- cubic HfO2 in Fm-3m: DFT-r2SCAN (remark: doubtful: it includes the strain energy of another functional's geometry) energy relative to the Pca21 phase 54.56 meV per atom